First-principles data

Task: estimate the r2SCAN ΔSCF on r2SCAN+rVV10 geometries result for a C atom (in C7H12HfN; bonded to H, 2 C and Hf; one of 5 alike) of the adsorbed product of the step O-Hf(C5H5)(NMe2)2* + H2 → O-HfH(C5H5)(NMe2)* + HNMe2 (earlier: HfCp(NMe2)3 binds at O-H and loses NMe2 as HNMe2) on α-cristobalite SiO₂(101) surface with 4.9 single silanol groups per nm² (0.61 nm⁻² coverage) (remark: not checked against measurements; the product may have lower forms).
Answer: BE(C 1s) − BE(C 1s of C bonded to H, 2 C and Hf in gaseous HfCp(NMe2)3) 0.37 eV

Q: What does rev-vdW-DF2 give for the band of the symmetric C-H stretch of CH2 bonded to two C (one mode per cell) at the reacting site after the step O-H* + Ru(EtCp)(dmpd) → O-Ru(EtCp)* + Hdmpd (dmpd = 2,4-dimethylpentadienyl) on HfO₂(1̄11) (monoclinic, hydroxylated, terminal OH 2.3/nm², bridging OH 2.3/nm²) (supercell cross-section 1.3 nm²) (remark: not checked against measurements; the product may have lower forms)?
A: The IIR per cell (E ⊥ surface) is 18 km/mol.